Calculated properties

CaS₂ (calcium disulfide) [P6₃/mmc] was studied in HSE06+D3, where its calculated minimum vertical gap between the valence and conduction bands equals 3.10 eV and its calculated density equals 2.15 g/cm^3. RbCoO₂ [R3̄m] was studied in DFT-PBE, where its calculated minimum vertical gap between the valence and conduction bands equals 1.05 eV. Within DFT-HSE06, Na₂Zn₃S₄ [Ibam] is found to have a calculated minimum vertical gap between the valence and conduction bands of 3.45 eV. Within DFT-r2SCAN, NaAg₃SeS [P6̄m2] is found to have a calculated minimum vertical gap between the valence and conduction bands of 0.86 eV. Li2Mg3Mn2N4 [Pmm2] was studied in DFT-HSE06, where its calculated minimum vertical gap between the valence and conduction bands equals 1.26 eV. Within DFT-r2SCAN, ScW(BO₃)₂ [R3̄] is found to have a calculated minimum vertical gap between the valence and conduction bands of 1.61 eV. Within DFT-HSE06, BiB₂O₃F₃ [P1] is found to have a calculated minimum vertical gap between the valence and conduction bands of 6.89 eV, a calculated density of 5.30 g/cm^3 and an E_hull (compound itself excluded from the hull) of 40 meV atom⁻¹. Within DFT-HSE06, LiNbO3-type lead nickelate is found to have a calculated minimum vertical gap between the valence and conduction bands of 1.34 eV and a calculated density of 8.88 g/cm^3. KMn₂CuP₂ [P4/nmm] was studied in DFT-r2SCAN, where its calculated minimum vertical gap between the valence and conduction bands equals 0.38 eV. Within r²SCAN+rVV10, FeRuF6 [P21/c] is found to have a calculated minimum vertical gap between the valence and conduction bands of 0.41 eV. Within DFT-HSE06, Rb₂LiLuSb₂ [P4̄m2] is found to have a calculated minimum vertical gap between the valence and conduction bands of 2.31 eV. Measurements on SnSe2 (CdI2 type, P-3m1) find a smallest direct gap of 1.97 eV (single crystal, 77 K, allowed direct transitions, optical absorption edge). Within DFT-HSE06, SnSe₂ (tin diselenide) [R3̄m] is found to have a calculated minimum vertical gap between the valence and conduction bands of 1.24 eV. Within DFT-r2SCAN, K₂AgH₃ [Cmce] is found to have a calculated minimum vertical gap between the valence and conduction bands of 3.22 eV. Within DFT-r2SCAN, AlHTe [I2₁2₁2₁] is found to have a calculated minimum vertical gap between the valence and conduction bands of 1.15 eV. Within DFT-HSE06, LiCuO₂ [C2/m] is found to have a calculated minimum vertical gap between the valence and conduction bands of 2.89 eV, a calculated density of 4.54 g/cm^3 and an E_hull (compound itself excluded from the hull) of 52 meV atom⁻¹. Sr5Cu2F12 [C2/m] was studied in DFT-HSE06, where its calculated minimum vertical gap between the valence and conduction bands equals 3.21 eV. Rb₂HgBeF₆ [Fm3̄m] was studied in DFT-HSE06, where its calculated minimum vertical gap between the valence and conduction bands equals 4.65 eV. Within DFT-HSE06, LiBaPb₂MgF₉ [Cm] is found to have a calculated minimum vertical gap between the valence and conduction bands of 6.18 eV and a calculated density of 6.41 g/cm^3. Hg₃(BO₃)₂ (mercury(II) orthoborate) [R3̄c] was studied in DFT-r2SCAN, where its calculated minimum vertical gap between the valence and conduction bands equals 3.11 eV. Within DFT-r2SCAN, Na₂LiTlF₆ [R3̄] is found to have a calculated minimum vertical gap between the valence and conduction bands of 4.17 eV. Th(SO₄)F₂ [P4/n] was studied in DFT-HSE06, where its calculated minimum vertical gap between the valence and conduction bands equals 7.30 eV. Ca9Si3Sb2 [Pnma] was studied in DFT-HSE06, where its calculated minimum vertical gap between the valence and conduction bands equals 0.85 eV. Within DFT-r2SCAN, CsCr₅Te₂S₆ [C2/m] is found to have a calculated minimum vertical gap between the valence and conduction bands of 0.83 eV. CsBe4As3 [P4/mmm] was studied in DFT-HSE06, where its calculated minimum vertical gap between the valence and conduction bands equals 1.34 eV.